Simulation summary

Crystal, Space group, Theory, Remark, Total magnetic moment per atom [Bohr magnetons per atom]
full-Heusler Ru2TiSn, -, r²SCAN, -, 0.00
Li2Ba2LaN3, "P3m1, No. 156", r²SCAN, -, 0.00
Ni4Mn5F18, P321, HSE06, -, 0.63
Li5EuPb2, "P4/mmm, No. 123", r²SCAN, -, 0.00
CuMn2Cr2O8, "Imm2, No. 44", r²SCAN, the magnetic order is undecided, 0.85
Ta3Os, "Fm-3m, No. 225", r²SCAN, -, 0.00
RbTlTe, "P31m, No. 157", r²SCAN+rVV10, -, 0.00
Cs3Ta2Te6, C222, r²SCAN, -, 0.00
AlO(OH) (aluminium oxide hydroxide), "Pmn21, No. 31", r²SCAN0, -, 0.00
MnFeIn2O6, "P-6m2, No. 187", r²SCAN+U, -, 0.00
Ca3CoFe4O12, "I41/acd, No. 142", r²SCAN+U, -, 0.15
Tl3BSe3, "P21/m, No. 11", PBE, -, 0.00